Computed values

crystal, case, theory, result
antipolar Pbca-ZrO2 with 6.25% of the host cations replaced by gallium and 1.56% of the oxygen sites left vacant to compensate, "polar-phase (111) in-plane lattice, ε_∥ = 0%, this phase in its lowest-energy epitaxial orientation, single quasirandom Zr30Ga2O63 supercell", r2SCAN+rVV10, mean Bader charge of Ga 2.00 e; mean Bader charge of Zr 2.69 e; mean Bader charge of O -1.34 e
cubic zinc-blende GaN with 16.7% of the cations substituted by Be and 16.7% by Ge, "fully relaxed Ga32Be8Ge8N48 supercell, one special quasi-random structure", r2SCAN+rVV10, mean Bader charge of Ga 1.65 e; mean Bader charge of Ge 2.06 e; mean Bader charge of Be 1.73 e; mean Bader charge of N -1.73 e
rock salt GaN with Be on 8.33% of the cation sites and Zr on 8.33% of the cation sites, "stress-free, one quasi-random Ga40Be4Zr4N48 cell", r2SCAN+rVV10, mean Bader charge of Ga 1.74 e; mean Bader charge of Zr 2.40 e; mean Bader charge of Be 1.73 e; mean Bader charge of N -1.79 e
"layered hexagonal GaN doped with 33.3 cat% Gd, held flat", "epitaxially strained to the (0001) plane of the wurtzite phase at -1% biaxial strain, single Ga32Gd16N48 SQS", r2SCAN+rVV10, mean Bader charge of Ga 1.60 e; mean Bader charge of Gd 1.89 e; mean Bader charge of N -1.70 e
rock salt GaN with Mg on 6.25% of the cation sites and W on 2.08% of the cation sites, "stress-free, one quasi-random Ga44Mg3WN48 cell", r2SCAN+rVV10, mean Bader charge of Ga 1.76 e; mean Bader charge of Mg 1.73 e; mean Bader charge of W 2.62 e; mean Bader charge of N -1.77 e
layered hexagonal (held flat) GaN with Li on 4.17% of the cation sites and Nb on 4.17% of the cation sites, "stress-free, one quasi-random Ga44Li2Nb2N48 cell", r2SCAN+rVV10, mean Bader charge of Ga 1.70 e; mean Bader charge of Li 0.88 e; mean Bader charge of Nb 2.41 e; mean Bader charge of N -1.70 e
NaCl-type GaN with 25% Mg and 8.33% Mo substitution on the cation sublattice, "fully relaxed Ga32Mg12Mo4N48 supercell, one special quasi-random structure", r2SCAN+rVV10, mean Bader charge of Ga 1.73 e; mean Bader charge of Mg 1.72 e; mean Bader charge of Mo 2.32 e; mean Bader charge of N -1.77 e
Ca-doped zincblende GaN (18.8% cation substitution) with charge-compensating vacancies on 6.25% of the N sites, "fully relaxed Ga39Ca9N45 supercell, one special quasi-random structure", r2SCAN+rVV10, mean Bader charge of Ga 1.59 e; mean Bader charge of Ca 1.43 e; mean Bader charge of N -1.66 e
NaCl-type GaN with 6.25% Mg and 2.08% Mo substitution on the cation sublattice, "fully relaxed Ga44Mg3MoN48 supercell, one special quasi-random structure", r2SCAN+rVV10, mean Bader charge of Ga 1.75 e; mean Bader charge of Mg 1.72 e; mean Bader charge of Mo 2.33 e; mean Bader charge of N -1.76 e
"GaN in the flat-layer P6_3/mmc-type hexagonal structure (planarity imposed), with Mg on 16.7% and Sn on 16.7% of cation sites", "fully relaxed Ga32Mg8Sn8N48 supercell, one special quasi-random structure", r2SCAN+rVV10, mean Bader charge of Ga 1.69 e; mean Bader charge of Mg 1.71 e; mean Bader charge of Sn 2.12 e; mean Bader charge of N -1.76 e